1. LaTcO2N (Pmc2_1): r²SCAN net magnetic moment μ 0.00 μB/atom
2. FePO4 (iron phosphate) (C2): r²SCAN mass per unit volume 2.23 g/cm3, energy relative to competing phases 32 meV per atom, E_coh per atom 5.32 eV/atom; vs experiment: FePO4 (phase not stated): density 3.04 g/cm³